DFT results

We ran HSE on Na₃As (trisodium arsenide) in P6₃cm, hexagonal and found that its calculated electronic band gap is 0.69 eV.
We ran r²SCAN on a (112̄0) slab of C₅₃O in R3m, rhombohedral and found that its electron work function is 4.74 eV.
We ran r2SCAN+rVV10 on LiZnScO₃ in Pnma, orthorhombic and found that its magnetic moment per atom is 0.00 μ_B/atom.
We ran GGA-PBEsol on a (106) slab of LaTi₃NbN₅ in Pmmn, orthorhombic and found that its electron work function is 3.04 eV.
We ran the RPA on parting layers (on PBEsol's orbitals, with r2SCAN+rVV10's spacing and relaxation) on AlO(OH) (aluminum oxide hydroxide) in P6₃mc, hexagonal and found that its E_exf (RPA) is 120.3 meV/Å^2.
When Cs5Nb12O32 in Cm is calculated with r²SCAN, the volume is 16.8 Å^3/atom.
When CaYNiTaO₆ in P2₁, monoclinic is calculated with r2SCAN+U, the highest magnetic moment on any atom is 1.71 μB, the magnetic polarization J is 0.00 T and the energy change from FM to the most stable non-FM ordering is -5 meV per magnetic atom.
We ran r2SCAN+U on Cs₂CrO₄ (caesium chromate) in C2/m, monoclinic and found that its shear modulus is 7 GPa and its modulus of elasticity is 19 GPa.
We ran r2SCAN+rVV10 on the (11-3) surface of GdCuHg6Zn8Se8S8 in Cm and found that its specific surface energy is 0.51 J/m2.
When Li₂MgGeSe₄ in I4̄, tetragonal is calculated with derived from HSE06, and from the study of doping limits (r2SCAN, against HSE06's band edges), the Fermi energy range ΔEF between the two doping limits is 0.98 eV.
When the (112) surface of MnGaAl2 in I4/mmm is calculated with r²SCAN, the specific surface energy is 0.88 J/m2.
When La₂Co₆Al₂₇ in R3̄m, rhombohedral is calculated with r²SCAN, the volume is 17.5 Å^3/atom.
When a (210) slab of L21 Ru₂FeSn is calculated with r²SCAN, the specific surface energy is 2.31 J/m2.
We ran r²SCAN on NaZnGe in P4/nmm, tetragonal and found that its volume is 20.1 Å^3/atom.
We ran r2SCAN+rVV10 on the (110) surface of Li4CuGa2SbS8 in Pc and found that its specific surface energy is 0.49 J/m2.
When a (111) slab of AcCoSi in P2₁3, cubic (no spin) is calculated with r²SCAN, the specific surface energy is 1.33 J/m2.
We ran r2SCAN+U on LiMg₁₄Ni₄TcO₂₀ in P2/m, monoclinic and found that its mass density is 4.48 g/cm³ and its energy above the convex hull of competing phases is 30 meV atom⁻¹.
We ran r²SCAN on CaAuC3 in P-3m1 and found that its mass density is 6.31 g/cm³, its E_coh per atom is 5.95 eV/atom and its N(EF) is 0.382 per eV per atom.
We ran HSE on Mg₉Zn₂As₄Te₅ in R3̄m, rhombohedral and found that its calculated electronic band gap is 1.40 eV.
When Mg₂TlSn₂As₅ in C222, orthorhombic is calculated with r2SCAN+rVV10, the mass density is 5.16 g/cm³, the energy above the convex hull of competing phases is 31 meV atom⁻¹ and the E_coh per atom is 3.12 eV/atom.
We ran r2SCAN+U on Na₂Ni₃O₇ in P1̄, triclinic and found that its volume is 10.7 Å^3/atom.
When LiGaO₂ (lithium gallium oxide) in Pbam, orthorhombic is calculated with r2SCAN+rVV10, the magnetic moment per atom is 0.00 μ_B/atom.
When a (100) slab of Ca₂BiRu₂O₇ in Cmc2₁, orthorhombic is calculated with r²SCAN (remark: on the O side of (100), O next to Ru, H to O), the E_ads(dissociated H₂O, adjacent fragments, r2SCAN) is -1.04 eV.
We ran r2SCAN+U+rVV10 on MnReSbO₇ in P3̄, trigonal and found that its enthalpy of formation is -1.82 eV/atom.
When U3Rh4P4 in Immm is calculated with r²SCAN, the magnetic moment per atom is 0.00 μ_B/atom.
We ran r2SCAN+rVV10 on CaPb₂O₂Br₂ in Pnma, orthorhombic and found that its calculated electronic band gap is 2.47 eV.
We ran r2SCAN+U on ZnMn₁₂Al₇Si₁₁O₄₄(AsO₄) in P1, triclinic (remark: the magnetic order is undecided) and found that its magnetic moment per atom is 0.00 μ_B/atom.
When CsLaTe₂ in Cmcm, orthorhombic is calculated with r2SCAN+rVV10, the shear modulus is 14 GPa and the modulus of elasticity is 37 GPa.
When La₂NiCu₂ in Cmcm, orthorhombic is calculated with r²SCAN, the shear modulus is 16 GPa and the modulus of elasticity is 44 GPa.
When CoAlGeO5 in P-1 is calculated with TASK, the calculated electronic band gap is 1.47 eV.
We ran r²SCAN on hydrogen at an interstitial site in Ti₂TaN₃ in Immm, orthorhombic and found that its binding energy of a single interstitial H atom is -2.16 eV, its ΔV_rel(H_i) is 2.6 Å^3 and its change in the cell's net magnetic moment due to a single hydrogen interstitial is 0.00 μB.
When In₂Se₅ in C2, monoclinic is calculated with r2SCAN+rVV10, the magnetic moment per atom is 0.00 μ_B/atom.